Simulation summary

crystal	symmetry	case	method	remark	result
Mo(110), with half a layer of O in threefold hollows (2×1)	-	N atom (bonded to 2 C, and to 2 Mo of the surface) of intact adsorbed pyridine, coverage 0.89 per nm²	r²SCAN ΔSCF on r²SCAN+rVV10 geometries	not checked against measurements	core-level N 1s binding-energy shift (relative to N bonded to 2 C in gaseous pyridine, after adding the adsorbate-free surface's work function) -0.20 eV; initial-state part of the N 1s shift (relative to N bonded to 2 C in gaseous pyridine, after adding the adsorbate-free surface's work function) 3.09 eV; final-state (screening) part of the N 1s shift (relative to N bonded to 2 C in gaseous pyridine, after adding the adsorbate-free surface's work function) -3.29 eV
wurtzite GaN	P63mc	vacancy of Ga, charge -3, atom: N with 3 Ga at 1.84 to 1.85 Å, 2.1 Å from the defect	PBEsol ΔSCF on r²SCAN geometries	such values missed their lab check	N 1s binding energy shift with respect to the pristine bulk -2.47 eV